Simulation summary

MnSe (Amm2)
functional: TM
highest spin moment of any atom: 4.127 μB

WPt3Cu2 (P4/mmm)
functional: rMS-RPBEl
mean density of states in a window of roughly ±0.2 eV centred on EF: 0.581 states/eV per atom

Ag4TeSe5 (I4/m)
functional: HSE06
mean density of states in a window of roughly ±0.4 eV centred on EF: 0.422 states/eV per atom

CaPdAl2Ge (Fmm2)
functional: r2SCAN
θD from the mean sound velocity: 406.5 K

Ca2Ti2S5O (Fmm2)
functional: BEEF-vdW
remark: doubtful: it includes the strain energy of another functional's geometry
energy of mixing ΔE_mix (reference states: CaTiO3 and CaTiS3, both in space group I4/mcm): 45.65 meV atom⁻¹

Mg7InSn2 (I4/mmm)
functional: LDA
remark: doubtful: it includes the strain energy of another functional's geometry
ΔHf: -0.14 eV per atom

Ta2Se3Te (P-6m2), chlorine on the selenium site (ClSe) (site 3 of 3), 1 out of 18
functional: LDA
mean density of states in a window of roughly ±0.4 eV centred on EF: 0.734 states/eV per atom

Rh2Ni2AsP (P4mm), bismuth on the arsenic site (BiAs), 1 out of 4
functional: r2SCAN
mean density of states in a window of roughly ±0.4 eV centred on EF: 0.235 states/eV per atom